{"formula": "Co4BaN2", "sg": "C2/m, #12", "xc": "DFT-r2SCAN", "calculated band gap [eV]": 0.00}
{"formula": "FeB3", "sg": "C2/m, #12", "xc": "r²SCAN+DMFT at 600 K with a fixed double counting, paramagnetic", "paramagnet's gap by DMFT [eV]": 0.0, "largest instantaneous local moment along one axis by DMFT [μB]": 1.83, "paramagnet's largest lasting local moment along one axis by DMFT [μB]": 0.55}
{"formula": "PtNiGeO5", "sg": "Cc, #9", "xc": "r²SCAN+U", "density [g/cm³]": 8.19, "energy above competing phases [meV/atom]": 71}
{"formula": "AlGa2Ru4Cr", "sg": "P4/mmm, #123", "xc": "DFT-r2SCAN", "density [g/cm³]": 9.71, "energy above competing phases [meV/atom]": -1, "cohesive energy [eV/atom]": 5.11, "states at Fermi level [per eV per atom]": 1.01}
{"formula": "In2SbSe5", "sg": "P2/c, #13", "xc": "r²SCAN+rVV10", "volume [Å³ per atom]": 27.1}
{"formula": "In3Pd2Co4Hf3(114) surface", "sg": "I4/mmm, #139", "xc": "DFT-r2SCAN", "surface energy [J/m²]": 2.02}
{"formula": "NiKO2", "sg": "I-42d, #122", "xc": "DFT-r2SCAN", "magnetic moment [μB per atom]": 0.00}
{"formula": "ZrSrO3", "sg": "P63/mmc, #194", "xc": "DD-r²SCANH with spin-orbit coupling", "calculated band gap [eV]": 4.10}
{"formula": "Ba2K2OTe2", "sg": "I4/mmm, #139", "xc": "G0W0 from HSE06", "least direct gap by G0W0 from HSE06 [eV]": 4.44, "excess of the least direct gap over the band gap by G0W0 from HSE06 [eV]": 0.14}
{"formula": "Tc3Ba2O8", "sg": "Cmmm, #65", "xc": "DFT-HSE06", "calculated least direct gap [eV]": 2.14, "density [g/cm³]": 7.10, "energy above competing phases [meV/atom]": 66}
{"formula": "La3O4", "sg": "P-3m1, #164", "xc": "DFT-r2SCAN", "formation energy [eV per atom]": -3.48}
{"formula": "Al2PdBaO5", "sg": "C2221, #20", "xc": "DFT-r2SCAN", "formation energy [eV per atom]": -2.62}
{"formula": "Ag2Ba2Te3", "sg": "R-3m, #166", "xc": "DFT-r2SCAN", "formation energy [eV per atom]": -1.25}
{"formula": "NbCu5O4", "sg": "P21/c, #14", "xc": "DFT-r2SCAN", "remark": "the magnetic order is undecided", "largest atomic moment [μB]": 0.27, "magnetisation [T]": 0.04, "size of the spin polarisation at Fermi level [%]": 50, "lead of parallel spins over the best other order [meV per magnetic atom]": 0.0}
{"formula": "IrAu3OF4", "sg": "P-3, #147", "xc": "DFT-r2SCAN", "density [g/cm³]": 10.86, "energy above competing phases [meV/atom]": 34, "cohesive energy [eV/atom]": 3.57, "states at Fermi level [per eV per atom]": 0.23}
{"formula": "Sn2Cs2Se3(110) surface", "sg": "P213, #198", "xc": "DFT-r2SCAN", "surface energy [J/m²]": 0.12}
{"formula": "V2Fe3O8", "sg": "Cmc21, #36", "xc": "r²SCAN+U", "bulk modulus [GPa]": 156}
{"formula": "VSc2Te4", "sg": "Cm, #8", "xc": "r²SCAN+rVV10", "formation energy [eV per atom]": -1.20}
{"formula": "Co2MnO5(OH)", "sg": "Pmn21", "xc": "r²SCAN+rVV10", "formation energy [eV per atom]": -1.45}
{"formula": "Al4SiC2", "sg": "P3, #143", "xc": "DFT-r2SCAN", "volume [Å³ per atom]": 13.4}
{"formula": "Fe3CrMo4Si4", "sg": "Pm, #6", "xc": "DFT-r2SCAN", "remark": "the magnetic order is undecided", "magnetic moment [μB per atom]": 0.00}
{"formula": "Co3NiS4", "sg": "P-3m1, #164", "xc": "r²SCAN+rVV10", "remark": "the magnetic order is undecided", "magnetic moment [μB per atom]": 0.00}
{"formula": "Fe2Zn7O10", "sg": "R3m, #160", "xc": "r²SCAN+U", "density [g/cm³]": 5.54, "energy above competing phases [meV/atom]": 32}
{"formula": "MnGa2Si3", "sg": "P21/c", "xc": "DFT-r2SCAN", "magnetic moment [μB per atom]": 0.00}